{"compound": "Ca2CuN2", "space_group": "I4/mmm", "method": "r2SCAN", "formation energy [eV per atom]": -0.7}